Simulation summary

Al0.75Sc0.25N (wurtzite), Mg content 4.17% and Zr content 4.17% of cation sites, stress-free, one quasi-random Al32Sc12Zr2Mg2N48 cell, uniform polarization reversal through the layered hexagonal structure; r2SCAN (remark: the same calculation in r2SCAN+rVV10 missed its lab check; real films switch at far lower fields); E_c,int from the path's maximum slope, forward direction: 14.3 MV/cm; intrinsic coercive field from max. dE/dP along the path, backward switching: 13.2 MV/cm
Pca2₁ Hf0.25Zr0.75O2 with 6.25% Ga on cation sites, compensated by vacancies on 1.56% of O sites, stress-free, one quasi-random Zr23Hf7Ga2O63 cell, uniform polarization reversal with the polar and spacer layers swapping roles; LDA (remark: the same calculation in r2SCAN+rVV10 missed its lab check; real films switch at far lower fields); E_c,int from the path's maximum slope, forward direction: 7.8 MV/cm; intrinsic coercive field from max. dE/dP along the path, backward switching: 4.6 MV/cm